At the r²SCAN level, ordered In0.5Ga0.5As (Cm) (biaxial ε∥ = -0.75%, (001) plane) shows an E(ε) − E(0) of 1.039 meV atom⁻¹ and a mean in-plane stress (negative in compression) of -0.878 GPa. According to GGA-PBEsol, Al3PSb2 (I-4m2) (+0.5% biaxial strain in the (110) plane) has an E(ε) − E(0) of 0.349 meV atom⁻¹ and a mean in-plane stress (negative in compression) of 0.452 GPa. At the PET-OMAD-S (machine-learned potential) level, ordered Mg0.5Hg0.5S (P3m1) (+2.25% [1-100] uniaxial strain) shows an E(ε) − E(0) of 1.676 meV atom⁻¹ and a uniaxial stress (tension positive) of 1.018 GPa. According to r²SCAN, thortveitite-type Ge2O7Sc2 (biaxial ε∥ = +3%, (100) plane) has an E(ε) − E(0) of 13.98 meV atom⁻¹ and a mean in-plane stress (negative in compression) of 5.858 GPa. At the GFN1-xTB (tight binding) level, AsB3N2 (I-4m2) (+2.25% [110] uniaxial strain) shows an E(ε) − E(0) of 5.349 meV atom⁻¹ and a uniaxial stress (tension positive) of 9.301 GPa. According to optB88-vdW, CdF6Tl2Zn (P4/mmm) (+2.4% biaxial (001) strain at constant perpendicular cell length) has an E(ε) − E(0) of 9.984 meV atom⁻¹ and a mean in-plane stress (negative in compression) of 3.845 GPa. According to EAM (force field), AlZr2 (I4/mcm) (+1.5% [100] uniaxial strain) has an E(ε) − E(0) of 0.071 meV atom⁻¹ and a uniaxial stress (tension positive) of 0.033 GPa. According to r²SCAN-L, Ag2KSbSe4 (I-42m) (biaxial ε∥ = +0.5%, (100) plane) has an E(ε) − E(0) of -0.198 meV atom⁻¹ and a mean in-plane stress (negative in compression) of 0.053 GPa. According to r²SCAN+D3(BJ), SSb (P-3m1) (strained +2.25% in shear between [11-20] and [0001]) has an E(ε) − E(0) of 0.711 meV atom⁻¹ and a stress in shear of 0.412 GPa. According to r²SCAN+D3(BJ), ZrTiTe4 (P2/m) (+3.6% shear strain between [010] and [100]) has an E(ε) − E(0) of 1.814 meV atom⁻¹ and a stress in shear of 0.571 GPa. At the r²SCAN level, CsScS2 (P63/mmc) (-1.5% uniaxial strain along [1-100]) shows an E(ε) − E(0) of 1.432 meV atom⁻¹ and a uniaxial stress (tension positive) of -1.185 GPa. According to SevenNet-0 (machine-learned potential), F6NiPt (R-3) (biaxial ε∥ = +1.5%, (10-10) plane) has an E(ε) − E(0) of 1.309 meV atom⁻¹ and a mean in-plane stress (negative in compression) of 1.095 GPa. At the LDA level, InSb-I (+1.2% [110] uniaxial strain) shows an E(ε) − E(0) of 0.777 meV atom⁻¹ and a uniaxial stress (tension positive) of 0.676 GPa. At the LDA level, O4Pb3 (Pbam) (uniaxial strain ∥ [010]: +4.5%, transverse dimensions constant) shows an E(ε) − E(0) of 10.07 meV atom⁻¹ and a uniaxial stress (tension positive) of 4.188 GPa. At the PET-OMAD-S (machine-learned potential) level, Li2O (P42/mnm) (+2% biaxial strain in the (001) plane) shows an E(ε) − E(0) of 3.025 meV atom⁻¹ and a mean in-plane stress (negative in compression) of 2.517 GPa. According to r²SCAN, ZnSnF6 (R-3) (-1.5% biaxial strain in the (0001) plane) has an E(ε) − E(0) of 0.546 meV atom⁻¹ and a mean in-plane stress (negative in compression) of -0.464 GPa. According to rVV10, Ag2HgS2Se2Sn (Fmm2) (+2.4% biaxial (001) strain at constant perpendicular cell length) has an E(ε) − E(0) of 9.342 meV atom⁻¹ and a mean in-plane stress (negative in compression) of 2.174 GPa. At the SevenNet-0+D3(BJ) (machine-learned potential) level, BaMgS2O8 (R-3) (+2.4% biaxial strain in the (10-10) plane, other dimensions held) shows an E(ε) − E(0) of 5.417 meV atom⁻¹ and a mean in-plane stress (negative in compression) of 2.650 GPa. According to SevenNet-0 (machine-learned potential), NiCuSn4 (P4/mmm) (+2.4% shear strain between [110] and [001]) has an E(ε) − E(0) of 0.391 meV atom⁻¹ and a stress in shear of 0.245 GPa. At the PET-MAD-S 1.6+D3(BJ) (machine-learned potential) level, Al3As5B2 (Imm2) (biaxial ε∥ = -3%, (100) plane) shows an E(ε) − E(0) of 24.23 meV atom⁻¹ and a mean in-plane stress (negative in compression) of -7.162 GPa. According to r²SCAN, L12 Pd3V (biaxial ε∥ = +1.6%, (111) plane) (remark: not the ground state; doubtful) has an E(ε) − E(0) of 8.259 meV atom⁻¹. According to MACE-MPA-0 (machine-learned potential), MgNaO2Rb (C2/c) (biaxial ε∥ = +3%, (001) plane) has an E(ε) − E(0) of 7.721 meV atom⁻¹ and a mean in-plane stress (negative in compression) of 2.334 GPa. At the GGA-PBEsol level, Hf3ZrO8 (P-4m2) (-1.5% biaxial strain in the (100) plane) shows an E(ε) − E(0) of 4.895 meV atom⁻¹ and a mean in-plane stress (negative in compression) of -4.902 GPa. At the GGA-PBEsol level, half-Heusler AsLiZn (F-43m) (uniaxial strain ∥ [110]: +2%, transverse dimensions constant) shows an E(ε) − E(0) of 1.963 meV atom⁻¹ and a uniaxial stress (tension positive) of 2.312 GPa. According to r²SCAN, antiperovskite Ca3OSn (Pm-3m) (+1.5% biaxial (111) strain at constant perpendicular cell length) has an E(ε) − E(0) of 4.804 meV atom⁻¹ and a mean in-plane stress (negative in compression) of 2.214 GPa. According to SevenNet-l3i5 (machine-learned potential), Al2CaTe4 (P4/nbm) (biaxial ε∥ = +0.5%, (001) plane) has an E(ε) − E(0) of 0.239 meV atom⁻¹ and a mean in-plane stress (negative in compression) of 0.237 GPa. According to mBEEF, TeZn (F-43m) (-1.5% biaxial (001) strain at constant perpendicular cell length) has an E(ε) − E(0) of 1.742 meV atom⁻¹ and a mean in-plane stress (negative in compression) of -1.171 GPa. According to HSE, As2BiCd2SbSn2 (C2) (uniaxial strain ∥ [100]: +2.4%, transverse dimensions constant) has an E(ε) − E(0) of 4.082 meV atom⁻¹ and a uniaxial stress (tension positive) of 1.675 GPa. At the GGA-PBEsol level, Al2AsIn2P3 (R3m) (biaxial ε∥ = +3%, (0001) plane) shows an E(ε) − E(0) of 18.79 meV atom⁻¹ and a mean in-plane stress (negative in compression) of 4.106 GPa. At the PBEsol+D3(BJ) level, beta-Lu2O7Si2 (biaxial ε∥ = +3%, (100) plane) shows an E(ε) − E(0) of 13.08 meV atom⁻¹ and a mean in-plane stress (negative in compression) of 5.662 GPa. According to non-SCC DFTB (tight binding), beta-cristobalite O2Si (I-42d) (+1% [110] uniaxial strain) has an E(ε) − E(0) of 0.214 meV atom⁻¹ and a uniaxial stress (tension positive) of 0.489 GPa. According to PET-OMat-S (machine-learned potential), Al2AsGa3Sb4 (Imm2) (+1.5% [010] uniaxial strain) has an E(ε) − E(0) of 1.498 meV atom⁻¹ and a uniaxial stress (tension positive) of 1.108 GPa.